Computed values

PBE run on HfZr3Si4O4 in I4mm (remark: doubtful: it includes the strain energy of another functional's geometry) finished: formation energy = -1.80 eV/atom